Calculated properties

formula & symmetry & system & method & remark & adsorption energy of F by r2SCAN [eV] \\
\hline
C40 niobium digermanide & - & (11-21) face & r2SCAN meta-GGA & - & -1.794 \\
tetragonal HfIr$_{2}$ & I4$_{1}$/amd & (116) face & r2SCAN meta-GGA & - & -2.092 \\
orthorhombic Fe$_{7}$Ni$_{5}$ & Cmmm & (201) face & r2SCAN meta-GGA & - & -1.278 \\
monoclinic ScTi$_{2}$N$_{2}$ & C2/m & (010) face, slab: large & r2SCAN meta-GGA & - & -2.637 \\
alpha-zirconium & - & - & r2SCAN meta-GGA & - & -3.05 \\
YHf2N3 & P-3m1 & (10-12) surface & r2SCAN meta-GGA & - & -2.886 \\
trigonal Ti$_{8}$O & P-3m1 & (0001) face, slab: large & r2SCAN meta-GGA & - & -2.64 \\
tetragonal Ti$_{4}$NbIn$_{3}$ & I4/mmm & - & r2SCAN meta-GGA & - & -2.821 \\
hexagonal Ca$_{3}$Cu$_{8}$Sn$_{4}$ & P6$_{3}$mc & - & r2SCAN meta-GGA & - & -2.675 \\
NaCaTa2O6 & Cmmm & (130) surface & r2SCAN meta-GGA & - & -3.255 \\
ZrTi & Pmma & (100) surface, slab: large & r2SCAN meta-GGA & - & -3.031 \\
hexagonal ZnTi$_{3}$N$_{2}$ & P6$_{3}$/mmc & (10-10) face & r2SCAN meta-GGA & - & -2.722 \\
L10 FeNi & P4/mmm & (101) surface & r2SCAN meta-GGA & - & -1.09 \\
tetragonal MnIrAl$_{2}$ & P4/mmm & (102) face & r2SCAN meta-GGA & - & -1.761 \\
orthorhombic HfCuGe & Pnma & (210) face & r2SCAN meta-GGA & - & -2.214 \\
orthorhombic Ti$_{5}$Nb$_{5}$Ge$_{6}$ & Amm2 & (100) face & r2SCAN meta-GGA & - & -2.538 \\
rhombohedral Sr$_{2}$CuSi & R3m & (0001) face & r2SCAN meta-GGA & - & -3.346 \\
L12 titanium trialuminide & - & (111) face & r2SCAN meta-GGA & - & -1.192 \\
tetragonal ZrIn$_{3}$ & I4/mmm & (114) face, slab: large & r2SCAN meta-GGA & - & -1.927 \\
hexagonal ZrAuGa & P-6m2 & (11-20) face, slab: large & r2SCAN meta-GGA & - & -2.17 \\
cubic Zr$_{3}$InN & Pm-3m & (100) face, slab: large & r2SCAN meta-GGA & - & -2.417 \\
monoclinic Zr$_{2}$CuSi$_{2}$ & C2/m & - & r2SCAN meta-GGA & −1.50 eV on another face & -2.533 \\
hexagonal Fe$_{6}$Ga$_{2}$B & P-62m & (10-10) face & r2SCAN meta-GGA & - & -1.123 \\
tetragonal ordered Zr$_{0.5}$Ti$_{0.5}$As & P4/mmm & (001) face, slab: large & r2SCAN meta-GGA & - & -1.739 \\
Hf2N & P42/mnm & - & r2SCAN meta-GGA & - & -3.588 \\
orthorhombic TaReSi & Pnma & (210) face & r2SCAN meta-GGA & - & -1.642 \\
monoclinic Al$_{2}$Ti$_{7}$O$_{15}$ & C2/m & (001) face & r2SCAN meta-GGA & - & -3.007 \\
monoclinic Ti$_{6}$CN$_{3}$ & P2$_{1}$/m & (20-1) face & r2SCAN meta-GGA & - & -2.782 \\
cubic Ta$_{3}$Al$_{2}$C & P4$_{1}$32 & (111) face, slab: large & r2SCAN meta-GGA & - & -2.21 \\
HfMnSi & Pnma & (210) surface & r2SCAN meta-GGA & - & -2.027 \\
Zr2TiC3 & P-3m1 & (10-12) surface & r2SCAN meta-GGA & - & -0.906 \\
Nb3Au2 & I4/mmm & (001) surface & r2SCAN meta-GGA & - & -0.81 \\